reaction Al(N(CH3)2)2(acac)* → Al(N(CH3)2)2* + acac* on Al/Cu-terminated θ-CuAl2(101), acac: acetylacetonate by rev-vdW-DF2 (remark: the surface itself rearranges) => Al-O separation at the saddle point for the dissociating bond 2.40 Å, ν‡ (magnitude of the imaginary frequency, fixed slab) 113 cm^-1, net Bader charge on the adsorbate in the activated complex -0.76 e, ZPE(TS) − ZPE(reactant state) -0.07 eV